Simulation summary

| Formula | Space group | System | Method | Remark | Result |
|---|---|---|---|---|---|
| aqueous cleavage of the Al-O bond of Al(OH)2(H2O)-OSi(OH)3 (a cluster model of a silicate of Al) by two HF | - | 3 further explicit waters, etchant at 1 mol/L, its parts already together, a path on which the metal first binds the new group | B3LYP-D4/C-PCM | this method missed its lab check; the metal has fewer neighbors than in many solids, so may react far more easily than its film; the metal may hold too few waters; ωB97M-V's barriers on metals are below measured ones; forms with a further bridge, which can be much lower, were left out | ΔG(lower → upper point) at T = 25 °C using the barrier-determining pair from ωB97M-V 37.8 kJ/mol |
| gas-phase reaction Ti(NHtBu)(OMe)3 → Ti(OMe)3 + NHtBu | - | - | CCSD(T)//PBE0-D3(BJ) | not checked against measurements | BDE_298 331.2 kJ/mol |
| monoclinic zirconia | P2₁/c | germanium–fluorine defect pair (Ge_Zr–Fᵢ), charge -1, on the O site with 3 Zr at 2.05 to 2.16 Å | DFT-r2SCAN | - | Bader effective charge of an individual O atom at a distance of 1.6 Å from the defect center -1.27 e; Bader effective charge of an individual O atom at a distance of 2.0 Å from the defect center -1.33 e; Bader effective charge of an individual Zr atom at a distance of 2.0 Å from the defect center 2.68 e; Bader effective charge of an individual O atom at a distance of 2.1 Å from the defect center -1.30 e; Bader effective charge of an individual Zr atom at a distance of 2.1 Å from the defect center 2.67 e; Bader effective charge of an individual O atom at a distance of 2.6 Å from the defect center -1.29 e |
| gas-phase reaction WOBr2 → WOBr + Br | - | - | PBE0-D3(BJ) | not checked against measurements; a ground state's spin is unsure | enthalpy change for the reaction at 298 K 387.5 kJ/mol; reaction entropy change, ΔS_r, at 298 K and 1 bar 133 J/(mol K) |
| hexagonal boron nitride | - | vacancy–hydrogen defect pair (V_N–Hᵢ), at the measured lattice, charge +1, spin 1/2, about Cs symmetry, nucleus: B with 3 N at 1.42 to 1.45 Å, 2.5 Å from the atom with the most spin | r2SCAN on HSE06 geometries | this charge is never the stable one | ¹¹B quadrupolar coupling constant C_Q 3.76 MHz; spin density integrated over the atom's Voronoi cell 0.007 electrons |
| gaseous SeHI | - | name: hydridoiodoselenium | ωB97M-V//ωB97X-D3(BJ) | not checked against measurements | ionisation energy (vertical) 8.96 eV; AIE 8.93 eV; adiabatic electron affinity (EA_a) 1.92 eV |
| clean Mo(110) vs. amorphous TiO₂ with 4.1 OH/nm² | - | initial uptake of MoO2Br2 with no inhibitor, precursor at 10 Pa | transition-state theory on rev-vdW-DF2//r2SCAN+rVV10 (no better than guessing on published processes) | this method missed its lab check on sticking probabilities; first steps on ideal surfaces, not a film's selectivity; one patch of a glass that a learned potential made; this approach missed its lab check on selectivity; uptake on Mo(110) may be too high; uptake on TiO2 may be too high | log10[uptake rate on Mo(110) / uptake rate on TiO₂] at 250 °C 0.2; log10[uptake rate on Mo(110) / uptake rate on TiO₂] at 400 °C 0.9; log10[uptake rate on Mo(110) / uptake rate on TiO₂] at 550 °C 1.6 |
| gaseous CaI | - | name: calcium monoiodide | ωB97M-V without VV10//ωB97X-D3(BJ) | - | dipole moment 4.37 D |
| ZnSe | F-43m | twin lamella three spacings thick on (111), both faces together, repeated every 59 Å | TASK on r2SCAN geometries | not checked against measurements; a shift away from the gap comes only from the repetition | computed BGN -0.005 eV; ΔE_v relative to the perfect crystal 0.004 eV; E_CBM − E_CBM(perfect crystal) 0.009 eV |
| beta-Ga2O3 | C2/m | interstitial N, charge +3, atom: N with 3 O at 1.39 to 1.44 Å and 2 Ga at 2.29 to 2.30 Å, part of the defect | DFT-r2SCAN | metastable, as the same atoms form a lower defect | ground-state q_Bader(N) 0.36 e |
| polar o-phase (Pca21) HfO₂ (111) film with 4 layers of metal ions and vacuum on both sides | - | polar axis c, with 4 H2O taken up on each face and 1 × (H⁺ taken off on the positive face and H⁺ added on the negative face) per 45 Å² cell | PBEsol on r2SCAN+rVV10 geometries | not checked against measurements | surface energy σ (mean of both faces, relative to the crystal and free H2O at 0 K) -0.41 J m-2; formation energy relative to monoclinic P21/c bulk and gas-phase H₂O at 0 K -84.3 meV per cation; energy of the parent bulk crystal relative to the bulk monoclinic (P21/c) phase 60.0 meV per cation; total adsorption energy E_ads of H₂O per cell, referenced to the clean film (negative = exothermic) -10.079 eV |
| iridium monosilicide | Pnma | unsupported Ø 0.95 nm nanowire with [100] axial orientation, made, 28 atoms per repeat, as Ir14Si14 | RPBE on rescaled r2SCAN geometries | not checked against measurements | energy per atom relative to the bulk crystal at 0 K 0.654 eV/atom; excess energy per unit nominal surface area at 0 K 1.73 J m-2 |
| stepped Ir(211) with one Ir atom at a depth of 2.2 Å replaced by O | - | O relaxes off the site | RPBE on rescaled rev-vdW-DF2 geometries | the same calculation in rev-vdW-DF2 missed its lab check on pure metals; metastable, as the impurity lies over 1 eV lower away from the site | incorporation energy of O in place of Ir (vs. gaseous H₂O less H₂ for O, crystalline Ir for the removed atom) 3.81 eV; seg. energy (ref. like site at depth 4.6 Å, negative favors this site) -0.59 eV |
| near-interfacial H_i defect in an a-Al₂O₃/a-InGa₃Zn₂O₈ stack | - | 3.0 Å into the amorphous InGa3Zn2O8 from interface 2, bonded to 1 O at charge +1, bonded to 1 Ga + 1 In at charge -1, Fermi level at the VBM of amorphous InGa3Zn2O8, against H2 molecules | DFT-HSE06 | one site in one model; not checked against measurements | E_f (q = 0) 3.83 eV |
| Σ55 (9-52)[11-2] symmetric tilt grain boundary in bcc W | - | - | DFT-r2SCAN | this method missed its lab check | grain-boundary energy γ_GB 2.901 J m-2; area-normalized excess volume 0.34 Å |
| amorphous InGaZnO4 (cooled at 270 K/ps) | - | In atom (neighbours O at 2.05, 2.10, 2.14, 2.16, 2.41 and 2.60 Å; nearest metal Zn at 2.91 Å; 3.26 Å from the defect) at interstitial H (charge +1; as a hydroxyl; nearest metals Zn at 2.3 Å, In at 2.5 Å, Zn at 2.8 Å, In at 2.9 Å and Zn at 3.1 Å) | DFT-r2SCAN | such values missed their lab check, which had only other elements; a learned potential made the glass | C_Q(¹¹⁵In) -140 MHz; EFG tensor asymmetry 0.40 |
| gas-phase reaction [Sn(OiPr)2]2 → 2 Sn(OiPr)2 | - | - | ωB97M(2)//PBE0-D3(BJ) | not checked against measurements | ΔH_298K of dissociation 168.8 kJ/mol |
| amorphous InGaZnO_x (In/Ga/Zn molar ratio 2/1/1) | - | In atom (bonded to 6 O; 2.56 Å from the defect) at an O vacancy (charge +2; the missing O was bonded to 3 In and 1 Zn; nearest metals In at 2.2 Å, In at 2.6 Å, Zn at 2.7 Å, In at 2.7 Å and In at 3.3 Å) | DFT-r2SCAN | not checked against measurements; a learned potential made the glass; includes a lasting rearrangement of the glass; without the cell's charged background, about 0.2 eV higher per unit of positive charge; with the core hole its sign may differ | initial-state contribution to the In 1s binding energy shift from the average over In atoms in the defect-free film 0.76 eV; initial-state ΔBE(In 1s) vs. the same atom without the defect 0.26 eV |
| anatase-type TiO₂ with Ti-site co-doping by 1 In and 1 Sb per 8 formula units | - | lowest arrangement found, stress-free, space group P1, the ideal anatase cell's axes a ≤ b | DFT (LDA) | the same calculation in r2SCAN+rVV10 missed its lab check; the cell is polar, so this may be a frozen ferroelectric's response | frequency of the a-polarised soft phonon 43 cm^-1; b-axis soft-mode frequency 50 cm^-1; soft-mode frequency ω_s in the c direction 292 cm^-1; relative contribution of the soft mode to the lattice dielectric constant along a 0.62; relative weight of the soft mode in the phonon part of the permittivity (E ∥ b) 0.19; soft-mode dielectric strength normalised to the sum over all polar phonons (E ∥ c) 0.15 |
| amorphous Al2O3 with 7.2 OH per nm² | - | surface O atom (bonded to 3 Al; 3.0 Å below the adsorbate-free surface's top heavy atom) beside intact adsorbed Si(nPr)Cl3, coverage 0.90 per nm² | r2SCAN on r2SCAN+rVV10 geometries | one small patch, and a learned potential made the glass; the surface is metastable, as it has a lower form; at best metastable, as a reacted form is lower; a bond of the surface opens | ground-state partial charge on O from Bader analysis -1.65 e; Bader charge on core-ionised O, counting the hole's positive charge -0.93 e |
| amorphous SiO2 with 4.1 OH per nm² | - | reaction O-H* + HfCl4 → O-HfCl3* + HCl at a full inhibitor layer of bis(dimethylamino)dimethylsilane (bound by SiMe2(NMe2)2 + H* → SiC4H12N* + C2H7N; 2.1 per nm²), 1.45 nm² cell | ωB97M-V//r2SCAN+rVV10 | not checked against measurements; one patch of a glass that a learned potential made; the slab has a lower form | reaction energy with the products still adsorbed, referenced to the separated reactants -1.09 eV; E(separated products) − E(separated reactants) -0.59 eV |
| clean RuAl(110) slab | - | surface Al atom (bonded to 6 Ru and 4 Al, and to Ru of the adsorbate; level with the adsorbate-free surface's top heavy atom; one of 2 alike) beside reacted Ru(EtCp)2 (split into C14H17Ru (on Al and Ru) and H (on Ru)), coverage 1.00 per nm² | RPBE ΔSCF on r2SCAN+rVV10 geometries | its lab check passed, but had no case like this; other products may be lower | ΔE_B(Al 2p3/2) relative to the substrate line 0.43 eV |
| Al–N bond cleavage by aqueous HCl in [Al(OH)₃–NH₂]⁻ (a cluster model of AlN in alkaline solution) | - | 3 further explicit waters, etchant at 1 mol/L, its parts already together, a path on which the metal first binds the new group | r2SCAN-D4/SMD//B3LYP-D4 | this method missed its lab check; the metal has fewer neighbors than in many solids, so may react far more easily than its film; the metal may hold too few waters; ωB97M-V's barriers on metals are below measured ones | Gibbs free energy barrier at 25 °C (largest rise from the reactants or any preceding minimum) 42.2 kJ/mol; log10 of the per-bond transition state theory rate in s⁻¹ at 25 °C with 1 M preformed etchant complex 5.4 |
| Lu/Ta co-substituted Pca2₁ Hf₀.₅Zr₀.₅O₂ (Lu on 12.5% of cation sites, Ta on 12.5% of cation sites) | - | stress-free, one quasi-random Hf12Zr12Lu4Ta4O64 cell, single domain, axis 1 the long one and 3 along the polarization as counted from fluorite | DFT-PBEsol | not checked against measurements | stiffness coefficient C44 84 GPa; stiffness coefficient C55 84 GPa; stiffness coefficient C66 123 GPa |